Simulation summary

DFT (PBEsol) run on Sr2AgGa (Amm2) finished: frequency of the lowest Γ-point optical mode (negative values denote imaginary frequencies) = 84.44 cm^-1
DFT (PBEsol) run on PdNiCuIn2 (P3m1, #156) finished: frequency of the lowest Γ-point optical mode (negative values denote imaginary frequencies) = 70.57 cm^-1
DFT (PBEsol) run on Hf2ZrVN4 (R3m, #160) finished: frequency of the lowest Γ-point optical mode (negative values denote imaginary frequencies) = 101.9 cm^-1
EAM (force field) run on TaWMo4Al2 (R-3m, #166) finished: frequency of the lowest Γ-point optical mode (negative values denote imaginary frequencies) = 91.15 cm^-1